formula & system & theory & smallest-magnitude principal value of the ¹⁴N hyperfine tensor [MHz] & ¹⁴N HFC principal value A$_{ii}$ (second largest in magnitude) [MHz] & ¹⁴N hyperfine A-tensor eigenvalue with the largest absolute value [MHz] & core polarisation term of the ¹⁴N isotropic HFCC [MHz] \\
\hline
wurtzite AlN & zinc substituting for aluminum next to zinc substituting for aluminum, charge -1, spin 1/2, about Cs symmetry, nucleus: N with 3 Al at 1.85 to 1.87 Å and 1 Zn at 2.04 Å, 3.12 Å from the atom with the most spin & DFT-HSE06 & 1.87 & 1.92 & 20.8 & -6.25 \\